r2SCAN+U run on Co3NiAgO8 (C2/m, No. 12) (remark: without scattering by electrons or spins) finished: lattice thermal conductivity along a at 300 K by the Boltzmann equation in r2SCAN+U = 21.45 W/(m K), lattice thermal conductivity along b at 300 K by the Boltzmann equation in r2SCAN+U = 19.17 W/(m K), lattice thermal conductivity along c at 300 K by the Boltzmann equation in r2SCAN+U = 7.00 W/(m K), lattice thermal conductivity in its best direction at 300 K by the Boltzmann equation in r2SCAN+U = 21.45 W/(m K), mean lattice thermal conductivity with one isotope of each element at 300 K by the Boltzmann equation in r2SCAN+U = 15.16 W/(m K)
r2SCAN+U run on NiGe(BO3)2 (R-3) (remark: without scattering by spins) finished: lattice thermal conductivity along a at 300 K by the Boltzmann equation in r2SCAN+U = 23.83 W/(m K), lattice thermal conductivity along b at 300 K by the Boltzmann equation in r2SCAN+U = 23.83 W/(m K), lattice thermal conductivity along c at 300 K by the Boltzmann equation in r2SCAN+U = 17.50 W/(m K), lattice thermal conductivity in its best direction at 300 K by the Boltzmann equation in r2SCAN+U = 23.83 W/(m K), mean lattice thermal conductivity with one isotope of each element at 300 K by the Boltzmann equation in r2SCAN+U = 22.50 W/(m K)
r2SCAN+U run on Cr8Mn3MgO16 (P-4m2, No. 115) (remark: without scattering by spins) finished: lattice thermal conductivity along a at 300 K by the Boltzmann equation in r2SCAN+U = 32.01 W/(m K), lattice thermal conductivity along b at 300 K by the Boltzmann equation in r2SCAN+U = 32.01 W/(m K), lattice thermal conductivity along c at 300 K by the Boltzmann equation in r2SCAN+U = 31.37 W/(m K), lattice thermal conductivity in its best direction at 300 K by the Boltzmann equation in r2SCAN+U = 32.01 W/(m K), mean lattice thermal conductivity with one isotope of each element at 300 K by the Boltzmann equation in r2SCAN+U = 32.08 W/(m K)
r2SCAN+U run on TiFeBiSrO6 (R3, No. 146) (remark: without scattering by spins) finished: lattice thermal conductivity along a at 300 K by the Boltzmann equation in r2SCAN+U = 2.82 W/(m K), lattice thermal conductivity along b at 300 K by the Boltzmann equation in r2SCAN+U = 2.82 W/(m K), lattice thermal conductivity along c at 300 K by the Boltzmann equation in r2SCAN+U = 2.72 W/(m K), lattice thermal conductivity in its best direction at 300 K by the Boltzmann equation in r2SCAN+U = 2.82 W/(m K), mean lattice thermal conductivity with one isotope of each element at 300 K by the Boltzmann equation in r2SCAN+U = 2.79 W/(m K)
r2SCAN+U run on InMnLaO5 (Pbam, No. 55) (remark: without scattering by spins) finished: lattice thermal conductivity along a at 300 K by the Boltzmann equation in r2SCAN+U = 6.87 W/(m K), lattice thermal conductivity along b at 300 K by the Boltzmann equation in r2SCAN+U = 7.74 W/(m K), lattice thermal conductivity along c at 300 K by the Boltzmann equation in r2SCAN+U = 10.47 W/(m K), lattice thermal conductivity in its best direction at 300 K by the Boltzmann equation in r2SCAN+U = 10.47 W/(m K), mean lattice thermal conductivity with one isotope of each element at 300 K by the Boltzmann equation in r2SCAN+U = 8.39 W/(m K)
r2SCAN+U run on VMnSbO6 (Pbcn, No. 60) (remark: without scattering by spins) finished: lattice thermal conductivity along a at 300 K by the Boltzmann equation in r2SCAN+U = 7.44 W/(m K), lattice thermal conductivity along b at 300 K by the Boltzmann equation in r2SCAN+U = 4.13 W/(m K), lattice thermal conductivity along c at 300 K by the Boltzmann equation in r2SCAN+U = 11.12 W/(m K), lattice thermal conductivity in its best direction at 300 K by the Boltzmann equation in r2SCAN+U = 11.12 W/(m K), mean lattice thermal conductivity with one isotope of each element at 300 K by the Boltzmann equation in r2SCAN+U = 7.60 W/(m K)
r2SCAN+U run on NiMgP4O12 (C2/c, No. 15) (remark: without scattering by spins) finished: lattice thermal conductivity along a at 300 K by the Boltzmann equation in r2SCAN+U = 2.49 W/(m K), lattice thermal conductivity along b at 300 K by the Boltzmann equation in r2SCAN+U = 2.88 W/(m K), lattice thermal conductivity along c at 300 K by the Boltzmann equation in r2SCAN+U = 2.39 W/(m K), lattice thermal conductivity in its best direction at 300 K by the Boltzmann equation in r2SCAN+U = 2.88 W/(m K), mean lattice thermal conductivity with one isotope of each element at 300 K by the Boltzmann equation in r2SCAN+U = 2.58 W/(m K)
r2SCAN+U run on Na4Fe(P3O9)2·2H2O (P-1, No. 2) (remark: without scattering by spins) finished: lattice thermal conductivity along a at 300 K by the Boltzmann equation in r2SCAN+U = 1.17 W/(m K), lattice thermal conductivity along b at 300 K by the Boltzmann equation in r2SCAN+U = 0.91 W/(m K), lattice thermal conductivity along c at 300 K by the Boltzmann equation in r2SCAN+U = 1.09 W/(m K), lattice thermal conductivity in its best direction at 300 K by the Boltzmann equation in r2SCAN+U = 1.18 W/(m K), mean lattice thermal conductivity with one isotope of each element at 300 K by the Boltzmann equation in r2SCAN+U = 1.05 W/(m K)